crystal	space group	case	method	remark	result
Sn3Si6C	Imm2, orthorhombic	biaxial ε∥ = +1%, (001) plane	r²SCAN	doubtful: the k-mesh, or the interpolation on it, may be too coarse	near-Fermi-level density of states (DOS, window half-width ≈ 0.2 eV) 0.133 states/eV per atom
PdZn4	Immm, orthorhombic	-	AM05	-	near-Fermi-level density of states (DOS, window half-width ≈ 0.2 eV) 0.284 states/eV per atom
U2Pt2Sn	P4/mbm, tetragonal	-	optPBE-vdW	-	near-Fermi-level density of states (DOS, window half-width ≈ 0.2 eV) 2.352 states/eV per atom; spin polarization near the Fermi level 71.28 %; highest spin moment of any atom 1.837 μB
TiRhPtCu	Pmmm, orthorhombic	at p = 1.5 GPa	HISS	-	near-Fermi-level density of states (DOS, window half-width ≈ 0.2 eV) 0.136 states/eV per atom